First-principles data

Zn2In2GaGe [P1, No. 1] by HSE06 => cell volume per atom 20.5 Å^3/atom